First-principles data

- Ta_ads on Si-terminated C40-TaSi$_2$(10-11), lowest-energy surface reconstruction found within the (1×1) cell: r2SCAN (remark: not checked against measurements; its lowest form is Ta on Si's site plus Si adatom; a lower path may exist) attempt frequency ν$_0$ (Vineyard) along [010] 0.43 THz, size of the imaginary frequency along the reaction coordinate at the transition state, migration along [010] 2.5 THz
- Al atom adsorbed on the Al termination of CsCl-type RuAl(111), without reconstruction, thermodynamically most stable termination: r2SCAN (remark: not checked against measurements; this ideal face wouldn't be stable in equilibrium; uses lower magnetic states in which it wasn't relaxed) Vineyard prefactor 0.92 THz, magnitude of the imaginary frequency at the saddle point 2.8 THz
- Ta vacancy on the Si/Ta-terminated (110) surface of CuAl$_2$-type Ta$_2$Si, without reconstruction, thermodynamically most stable termination: r2SCAN (remark: not checked against measurements; a lower path may exist; this ideal face wouldn't be stable in equilibrium) Vineyard pre-exponential factor of the jump rate across [001] 100 THz, TS imaginary frequency, magnitude, across [001] 1.7 THz
- palladium adatom on the Si termination of MnP-type PdSi(011), without reconstruction, thermodynamically most stable termination: r2SCAN (remark: not checked against measurements; this ideal face wouldn't be stable in equilibrium) attempt frequency ν$_0$ (Vineyard) along [100] 10 THz, size of the imaginary frequency along the reaction coordinate at the transition state, migration along [100] 0.9 THz